Simulation summary

melilite-type Y2Be2GeO7 was studied in r2SCAN, where its √⟨u²⟩ per Cartesian component for Y at 0 K equals 0.035 angstrom, its √⟨u²⟩ per Cartesian component for Be at 0 K equals 0.057 angstrom, its √⟨u²⟩ per Cartesian component for Ge at 0 K equals 0.033 angstrom and its √⟨u²⟩ per Cartesian component for O at 0 K equals 0.054 angstrom.